GeSi2N4 (P2_1/m, monoclinic), -2.4% biaxial strain in the (001) plane | GFN1-xTB (tight binding) | atomic volume 11 Å3/atom
IrCuAl6 (P-6m2, hexagonal), at 5 GPa | r2SCAN | atomic volume 15 Å3/atom
GeGa2Se2Te2 (I-4m2, tetragonal) | r2SCAN | atomic volume 25 Å3/atom
Bi8Se3S (P3m1, trigonal) | PET-OMAD-S (machine-learned potential) | atomic volume 30 Å3/atom
Sc2Sb2SeTe5 (Cm) | LDA | atomic volume 27 Å3/atom
TiHfCN (P4/mmm, tetragonal), +1% biaxial strain in the (001) plane | PET-OMAD-S (machine-learned potential) | atomic volume 11 Å3/atom
AuGe2 (Fm-3m) | PW91+SOC | atomic volume 21 Å3/atom
Al4B4N4As3P (P-6m2, hexagonal), +3% biaxial strain in the (0001) plane | PBE+D3(BJ) | atomic volume 16 Å3/atom